According to rVV10, 2H-niobium(IV) sulfide (-2.4% (0001) biaxial strain) has a lowest optical phonon at the zone centre (negative if imaginary) of 31.70 cm⁻¹.